Computed values

r2SCAN+rVV10 gives CaBeSn2As4 (I-4) a shear modulus of 15 GPa and a Young's modulus of 40 GPa.
r2SCAN, on the structure from r2SCANh, of the electrons alone, at long wavelengths predicts that SnCd$_{2}$GeP$_{4}$ (I$\bar{4}$) has a refractive index in r2SCAN of 3.263 and a birefringence in r2SCAN of 0.028.